First-principles data

rhombohedral Er4Ni3B6 (R-3m, rhombohedral) | PBE | average volume per atom: 13.7 A^3/atom
3C-SiC (F-43m, cubic), biaxially strained by +1.5% in the (001) plane | MACE-MPA-0 (machine-learned potential) | strain-induced change in total energy: 5.119 meV atom⁻¹ | half-trace of the in-plane stress tensor (compression negative): 5.115 GPa
Sn3GeO4 (P21), -3% biaxial strain in the (010) plane, other dimensions held | rev-vdW-DF2 | average electron effective mass: 0.33 m_0
tetragonal WIrO6 (P4/mmm, tetragonal), biaxially strained by -1% in the (100) plane | PBE | c lattice constant: 3.752 Å | density: 7.271 g/cm3 | mean NN distance: 1.885 Å | shortest Ir nearest-neighbour distance: 1.876 Å | distance from Ir to its farthest first-shell neighbor: 1.894 Å | perpendicular strain ε⊥ along the (100) normal: 0.796 %
Cu2NiSnS4 (I-4), -2.25% biaxial strain in the (001) plane, other dimensions held | PBE | average DOS within approximately ±0.2 eV of the Fermi level: 0.697 states/eV per atom | maximum site-projected spin moment: 0.000 μ_B
cubic ZrVCl6 (Fm-3m, cubic), with the lattice vectors of ZrTaCl6 | PBE | magnetic moment: 0.38 μB per atom
trigonal TiMo3S5Te3 (P3m1, trigonal) | rev-vdW-DF2 | average volume per atom: 20.4 A^3/atom
monoclinic ordered GeS0.25Se0.5Te0.25 (Pm, monoclinic), +4.5% axial strain along [001] at fixed cross-section | HSE06 | theoretical band gap Eg: 0.96 eV
hexagonal WS2 (P6_3/mmc, hexagonal), [1-100] axis strained uniaxially by +0.75% | GLLB-SC (remark: doubtful) | average electron effective mass: 0.54 m_0
rhombohedral Hf2Zr2Ti3N7 (R3m, rhombohedral) | LDA | average DOS within approximately ±0.4 eV of the Fermi level: 0.346 states/eV per atom
HfVMn (Imma) | WC | average DOS within approximately ±0.2 eV of the Fermi level: 0.665 states/eV per atom
orthorhombic ordered Sc0.8In0.2N (Immm, orthorhombic), [001] axis strained uniaxially by +2.4% | LDA | average volume per atom: 11.3 A^3/atom
SiGe (P63/mmc) | PBEsol | mean Fermi velocity ⟨vF⟩: 11.69 10⁵ m/s | structural energy difference relative to the I-4m2 form: 51.62 meV atom⁻¹
orthorhombic TiTaSiGe (Pmm2, orthorhombic), [010] axis strained uniaxially by -1% | PBEsol | average DOS within approximately ±0.2 eV of the Fermi level: 0.486 states/eV per atom | strain-induced change in total energy: 0.276 meV atom⁻¹ | stress along the uniaxial loading direction (positive for tension): -0.756 GPa
orthorhombic ordered Sn0.25Ge0.75O2 (Cmmm, orthorhombic), [010] axis strained uniaxially by -2.4% | PBE+D3 | orientationally averaged effective hole mass (harmonic average): 1.333 m_0
3R-GaSe, biaxially strained by +1.2% in the (0001) plane | LDA (remark: without LO-TO splitting) | highest-frequency Γ mode without LO–TO splitting: 312 cm-1 [observed: unstrained GaSe (γ, R3m): highest zone-centre phonon = 307.4 cm⁻¹ (single crystal, 298 K, A1 mode, Raman scattering)]